First-principles data

| compound | symmetry | theory | remark | CBM effective mass [m_0] |
|---|---|---|---|---|
| HfZrCl8 | P2 | PBE+D3(BJ) | doubtful | 6.01 |
| TlBiSeTe | R3m | optB88-vdW | doubtful: the gap is so narrow that the bands may be inverted | 0.10 |